{"compound": "Rh2NiIn3 (10-10) surface", "space_group": "No. 164", "system": "3.9-Å-thick slab", "method": "HSE06 hybrid DFT", "remark": "doubtful", "density of states within about 0.2 eV of the Fermi level [states/eV per atom]": 0.276}
{"compound": "La2Pd2Si3Ge", "space_group": "No. 38", "method": "HSE06 hybrid DFT", "formation energy [eV per atom]": -0.98}
{"compound": "TaWMo3", "space_group": "No. 107", "system": "vanadium at the W position, site fraction 1/5", "method": "MS0", "density of states within about 0.4 eV of the Fermi level [states/eV per atom]": 0.423}
{"compound": "Ba3P2O2Se6", "space_group": "No. 164", "method": "vdW-DF-C09", "formation energy [eV per atom]": -1.60}
{"compound": "Cs2Ge3Te5", "space_group": "C2/m", "method": "r2SCAN+rVV10", "formation energy [eV per atom]": -0.47}
{"compound": "TaV2Ru", "space_group": "F-43m", "system": "(110) surface, 6.5 Å film", "method": "GGA-PBEsol", "calculated band gap [eV]": 0.00}
{"compound": "Pu2SbP", "space_group": "P4/mmm", "method": "HSE06 hybrid DFT", "density of states within about 0.4 eV of the Fermi level [states/eV per atom]": 0.562, "spin polarisation near the Fermi level [%]": 91.75, "largest spin moment on one atom [μB]": 4.814}
{"compound": "SnGe4S2Se3", "space_group": "R3m", "system": "(11-20) surface, 3.9 Å film", "method": "HISS", "ionization potential [eV]": 5.56}
{"compound": "ZrTiGeSi3", "space_group": "No. 20", "system": "neutral Zr_Ge, 36 atoms per supercell, pure elements as reference", "method": "PET-OMat-S (machine-learned potential)", "formation energy [eV]": 0.68}
{"compound": "CsRbCaCl4 (100) surface", "space_group": "No. 107", "system": "5.3-Å-thick slab", "method": "vdW-DF-C09", "ionization potential [eV]": 6.17}
{"compound": "Ra2ScWO6", "space_group": "No. 225", "system": "Nb_W, site fraction 1/4", "method": "HSE06 hybrid DFT", "remark": "doubtful: it includes the strain energy of another functional's geometry", "substitution energy [eV]": -3.13}
{"compound": "Cd4SeTe3", "space_group": "No. 6", "system": "neutral Vac_Cd (site 6 of 8), supercell size: 32 atoms", "method": "r2SCAN meta-GGA", "mean outward shift of the defect site's first shell of neighbours [Å]": -0.197, "largest shift of a host atom [Å]": 0.338}